compound	theory	remark	result
elementary step cyclo[C(CC)CCC(CH)CHCH]* → cyclo[C(C)CCC(CC)CHCH]* + H* on the Ru(10-15) surface	harmonic transition-state theory on RPBE//rev-vdW-DF2	-	log10 of the rate constant of the forward reaction in s⁻¹ at 200 °C 5.1; log10 of the rate constant of the forward reaction in s⁻¹ at 300 °C 6.6; log10 of the rate constant of the forward reaction in s⁻¹ at 400 °C 7.6; base-10 logarithm of the per-site reverse rate constant in s⁻¹ at 300 °C and unit coverages 7.0
CH3C(CH3)N* + O* -> CH3C(CH2)N* + OH* on Mo (111)	harmonic transition-state theory on RPBE//rev-vdW-DF2	-	log10 of the forward reaction rate per site in s⁻¹ at unit coverages and 200 °C 8.3; log10 of the forward reaction rate per site in s⁻¹ at unit coverages and 300 °C 9.1; log10 of the forward reaction rate per site in s⁻¹ at unit coverages and 400 °C 9.7; base-10 logarithm of the per-site reverse rate constant in s⁻¹ at 300 °C and unit coverages 9.0
HCOO(a) → HCO(a) + O(a) on the Ir(211) facet	harmonic transition-state theory on r2SCAN+rVV10//rev-vdW-DF2	the same calculation in rev-vdW-DF2 missed its lab check on barriers	log10 of the rate constant of the forward reaction in s⁻¹ at 200 °C -1.9; log10 of the rate constant of the forward reaction in s⁻¹ at 300 °C 0.5; log10 of the rate constant of the forward reaction in s⁻¹ at 400 °C 2.3; base-10 logarithm of the per-site reverse rate constant in s⁻¹ at 300 °C and unit coverages 0.2
CCHCHCHC* fragmentation step giving CHCHC* + CHC* on an Rh(211) slab	harmonic transition-state theory on RPBE//rev-vdW-DF2	-	log10 of the rate constant of the forward reaction in s⁻¹ at 200 °C 0.9; log10 of the rate constant of the forward reaction in s⁻¹ at 300 °C 3.0; log10 of the rate constant of the forward reaction in s⁻¹ at 400 °C 4.6; base-10 logarithm of the per-site reverse rate constant in s⁻¹ at 300 °C and unit coverages 1.2
the reaction CH2CO* → CH2* + CO* on Si-terminated CoSi2(111)	harmonic transition-state theory on RPBE//rev-vdW-DF2	-	log10 of the rate constant of the forward reaction in s⁻¹ at 200 °C 3.2; log10 of the rate constant of the forward reaction in s⁻¹ at 300 °C 5.1; log10 of the rate constant of the forward reaction in s⁻¹ at 400 °C 6.4; base-10 logarithm of the per-site reverse rate constant in s⁻¹ at 300 °C and unit coverages 0.9; log10 of the reactive sticking coefficient at 300 °C -5.8
*CH3NH2 → *CH3 + *NH2 on the Si-terminated (112) facet of tetragonal-phase MoSi2	harmonic transition-state theory on optB88-vdW//rev-vdW-DF2	the same calculation in rev-vdW-DF2 missed its lab check on barriers	log10 of the rate constant of the forward reaction in s⁻¹ at 200 °C -3.1; log10 of the rate constant of the forward reaction in s⁻¹ at 300 °C -0.3; log10 of the rate constant of the forward reaction in s⁻¹ at 400 °C 1.7; base-10 logarithm of the per-site reverse rate constant in s⁻¹ at 300 °C and unit coverages -13.0; log10 of the reactive sticking coefficient at 300 °C -6.7